Calculated properties

At the HSE06 on r²SCAN geometries level, an O atom (bonded to 2 In and 2 Ga; 3.58 Å from the defect) at interstitial H (charge +1; as a hydroxyl; nearest metals Zn at 2.3 Å, In at 2.6 Å, Ga at 2.6 Å, Zn at 2.7 Å and In at 3.0 Å) in amorphous InGaZnO4 (cooled at 270 K/ps) (remark: such values missed their lab check; a learned potential made the glass) shows an electric quadrupole coupling constant C_Q of the O-17 nucleus of 4.67 MHz.
According to r²SCAN ΔSCF on r²SCAN+rVV10 geometries, a B atom (in BF2; bonded to 2 F, and to O of the surface) of reacted BF3 (split into BF2 (on O) and F (on Si)) on dehydrated amorphous SiO2 surface exposing strained silicon atoms and bearing 1.4 free OH groups per square nanometer (at a coverage of 0.69/nm²) (remark: its lab check passed, but had no case like this; one small patch, and a learned potential made the glass; the surface is metastable, as it has a lower form; other products may be lower) has a B 1s core ionization energy (relative to the vacuum level of the surface with no adsorbate, calibrated using one experimental peak) of 200.96 eV.